Simulation summary

compound; space group; case; functional; remark; result
amorphous In-Ga oxide (In:Ga = 2:1); -; "Ga atom (neighbours O at 1.95, 1.95, 1.97, 1.97 and 2.08 Å; H at 1.74 Å; nearest metal In at 2.78 Å; 1.74 Å from the defect) at an O vacancy holding one H (charge -1; as H on metal; the missing O was bonded to 2 In and 1 Ga; nearest metals Ga at 1.8 Å, In at 2.0 Å, In at 2.4 Å, In at 3.4 Å and In at 3.5 Å)"; r²SCAN ΔSCF; "not checked against measurements; a learned potential made the glass; it may ionize in a larger cell; metals trap two of the electrons, and in HSE06 such forms are almost never as stable as charge +1; includes a lasting rearrangement of the glass; without the cell's charged background, about 0.2 eV higher per unit of positive charge"; core-level Ga 2p binding-energy shift (relative to its element's mean in the defect-free film) -0.30 eV
cubic aluminum arsenide (AlAs); No. 216; As on the Al sublattice at the As-terminated core of the 60° perfect dislocation, Burgers vector 1/2⟨110⟩, line along ⟨110⟩, glide plane (111), core structure: glide set, with a 5/7 ring and a single period, one defect per 16.1 Å of line; HSE06 on r²SCAN geometries; the same calculation in r2SCAN missed its lab check in Si; binding energy to the dislocation (positive if they attract, charge 0) 0.87 eV
gaseous AlMe2(NC4H8); -; name: dimethyl(pyrrolidino)aluminium; ωB97X-D3(BJ); -; "Hirshfeld charge on the Al atom 0.57 e; Hirshfeld charge on each methyl ligand -0.19 e; Hirshfeld charge on the pyrrolidino ligand -0.19 e"
near-interface V_O plus F for SiO2 on Si(001) (interface model 3); -; 1.8 Å into the amorphous SiO2 from interface 1; HSE06 hybrid DFT; "one site in one model; its depth differs with its charge"; "net spin moment (charge state -1) 0.00 μB; length of the F atom's shortest bond, to Si (charge state -1) 1.588 Å; intrinsic atomic orbital (IAO) charge of the F atom (charge state -1) -0.55 e"